Computed values

- W(110) (clean surface), full inhibitor layer of benzaldehyde (bound by benzaldehyde → C7H5O* + ½ H2), lateral cell area 1.48 nm², 2.0 molecules per square nanometre: r2SCAN+rVV10 mean length of the O-W bonds to the surface 2.11 Å, mean length of the C-W bonds to the surface 2.39 Å, mean Bader charge of a molecule's largest adsorbed fragment -2.16 e, change in the cell's dipole moment from the uninhibited surface (positive if its positive end points outward) 0.92 e Å